Computed values

* tetragonal Ta5Si3, temperature: 600 K: r2SCAN median free path (heat carriers) 74 nm, median speed (heat carriers) 2.7 km/s, median lifetime (heat carriers) 35 ps
* AlSiCN in P3m1, temperature: 600 K: r2SCAN median free path (heat carriers) 120 nm, median speed (heat carriers) 6.4 km/s, median lifetime (heat carriers) 16 ps
* FeGaIrO6 in P-31c, temperature: 300 K: r²SCAN+U median free path (heat carriers) 37 nm, median speed (heat carriers) 3.1 km/s, median lifetime (heat carriers) 9.6 ps
* Mg2GeO4 in Imma, temperature: 600 K: r2SCAN median free path (heat carriers) 35 nm, median speed (heat carriers) 4.6 km/s, median lifetime (heat carriers) 7.0 ps
* BiScTeO6 in P-31c, temperature: 300 K: r2SCAN median free path (heat carriers) 15 nm, median speed (heat carriers) 2.3 km/s, median lifetime (heat carriers) 6.9 ps
* Ba3InSe4Br in I4/mcm, temperature: 300 K: r²SCAN+rVV10 median free path (heat carriers) 3.0 nm, median speed (heat carriers) 1.4 km/s, median lifetime (heat carriers) 2.6 ps
* YMgInS4 in Imma, temperature: 300 K: r2SCAN median free path (heat carriers) 140 nm, median speed (heat carriers) 2.9 km/s, median lifetime (heat carriers) 41 ps
* CaSiTeO6 in P312, at 600 K: r2SCAN median free path (heat carriers) 20 nm, median speed (heat carriers) 3.7 km/s, median lifetime (heat carriers) 4.8 ps
* Ca2YBiO6 in R3, temperature: 600 K: r2SCAN median free path (heat carriers) 30 nm, median speed (heat carriers) 3.0 km/s, median lifetime (heat carriers) 9.0 ps
* GeSiSe3 in C2/m, temperature: 600 K: r²SCAN+rVV10 median free path (heat carriers) 9.3 nm, median speed (heat carriers) 2.1 km/s, median lifetime (heat carriers) 4.2 ps
* zircon-type HoVO4, temperature: 300 K: r2SCAN median free path (heat carriers) 35 nm, median speed (heat carriers) 3.0 km/s, median lifetime (heat carriers) 11 ps
* Ca2TiSn2O8 in C2/m, at 600 K: r2SCAN median free path (heat carriers) 23 nm, median speed (heat carriers) 3.3 km/s, median lifetime (heat carriers) 6.4 ps
* W(PO4)F in C2/c, at 300 K: r²SCAN+U median free path (heat carriers) 14 nm, median speed (heat carriers) 2.4 km/s, median lifetime (heat carriers) 6.3 ps
* tetragonal LaNbO4, temperature: 300 K: r2SCAN median free path (heat carriers) 8.6 nm, median speed (heat carriers) 2.7 km/s, median lifetime (heat carriers) 2.7 ps
* NbO2I in Pnma, temperature: 600 K: r²SCAN+rVV10 median free path (heat carriers) 9.4 nm, median speed (heat carriers) 2.4 km/s, median lifetime (heat carriers) 4.9 ps
* Sn3IrS8 in C2/m, temperature: 300 K: r²SCAN+rVV10 median free path (heat carriers) 62 nm, median speed (heat carriers) 3.0 km/s, median lifetime (heat carriers) 20 ps
* Ca2(BO3)Cl in P21/c, at 600 K: r2SCAN median free path (heat carriers) 9.0 nm, median speed (heat carriers) 3.1 km/s, median lifetime (heat carriers) 2.7 ps
* InAl2N3 in Cmc21, temperature: 300 K: r2SCAN median free path (heat carriers) 780 nm, median speed (heat carriers) 4.2 km/s, median lifetime (heat carriers) 180 ps
* GaSe2 in P-1, temperature: 600 K: r²SCAN+rVV10 median free path (heat carriers) 9.7 nm, median speed (heat carriers) 1.7 km/s, median lifetime (heat carriers) 5.1 ps
* In2WO6 in P42/mnm, temperature: 600 K: r2SCAN median free path (heat carriers) 18 nm, median speed (heat carriers) 3.0 km/s, median lifetime (heat carriers) 4.6 ps
* KSmF4 in Pnma, temperature: 600 K: r2SCAN median free path (heat carriers) 6.5 nm, median speed (heat carriers) 2.4 km/s, median lifetime (heat carriers) 2.6 ps
* LuCuO3 in Pnma, temperature: 300 K: r2SCAN median free path (heat carriers) 35 nm, median speed (heat carriers) 2.6 km/s, median lifetime (heat carriers) 13 ps
* InCrO3 in R-3, temperature: 600 K: r²SCAN+U median free path (heat carriers) 50 nm, median speed (heat carriers) 3.5 km/s, median lifetime (heat carriers) 12 ps
* Sr2CaTe3 in P-3m1, temperature: 600 K: r²SCAN+rVV10 median free path (heat carriers) 13 nm, median speed (heat carriers) 1.8 km/s, median lifetime (heat carriers) 6.9 ps